First-principles data

crystal  symmetry  case  experimental value  method  remark  result
FeNb₂O₆  P4₂/mnm  -  FeNb2O6 (columbite, Pbcn): band gap 2.08 eV (Fe2+ to Nb5+ charge transfer)  HSE06 hybrid DFT  -  calculated band gap 1.77 eV
FeNi₄Zn₃  P4/mmm  -  -  SevenNet-l3i5 (machine-learned potential)  -  ΔEf -0.20 eV/atom
Ta₂Ru  C2/m  +2.4% uniaxial strain along [100], other dimensions held  -  HSE06 hybrid DFT  -  electronic DOS in a window of about ±0.2 eV centered on the Fermi energy 0.477 states/eV per atom; total energy per atom referenced to zero strain 9.534 meV/atom; tension-positive uniaxial stress 7.380 GPa
Al₃B₅P₅As₃  P3m1  -  -  r2SCAN meta-GGA  -  ΔEf -0.20 eV/atom
Hg₃Sn₃Se₄Te₂  C2/m  on the lattice of Pb3Sn3Se4Te2  -  r2SCAN meta-GGA  -  mean nearest-neighbour (NN) spacing 2.913 Å; average Hg-site bond length (6 nearest neighbors) 3.115 Å
MgCdCu₂Te₄  I-4m2  -  -  MACE-MPA-0 (machine-learned potential)  -  ΔEf -0.22 eV/atom
Pd₆Si  P4/mmm  -  -  DFT-LDA  -  electronic DOS in a window of about ±0.2 eV centered on the Fermi energy 0.607 states/eV per atom
LiNbPt₂  P4/mmm  +1% biaxial strain in the (001) plane  -  WC  -  electronic DOS in a window of about ±0.2 eV centered on the Fermi energy 0.610 states/eV per atom; average Fermi velocity 5.414 10⁵ m/s
LaAu₂ZnGe  P4/nmm  -  -  r2SCAN meta-GGA  -  density ρ 10.72 g/cm³; mean nearest-neighbour (NN) spacing 2.708 Å; lattice constant a 4.488 Å; unit-cell edge length c 10.32 Å; average Ge-site bond length (5 nearest neighbors) 2.617 Å
Ti3MoAl2  P-3m1  +1.5% uniaxial strain along [0001]  -  HSE06 hybrid DFT  doubtful: the average over energy may be far from the value at the Fermi level itself, and can even change the other way  electronic DOS in a window of about ±0.2 eV centered on the Fermi energy 0.211 states/eV per atom
CoW  Pm-3m  on the lattice of CoFe  -  DFT-LDA  -  electronic DOS in a window of about ±0.2 eV centered on the Fermi energy 1.318 states/eV per atom; average Fermi velocity 4.623 10⁵ m/s; maximum local spin moment 0.000 μB
Pb2Hf2ZrO8  C2/m  -  -  r2SCAN meta-GGA  -  distance from oxygen to the closest atom in its first coordination shell 2.045 Å; d_max from O to its first coordination shell 2.347 Å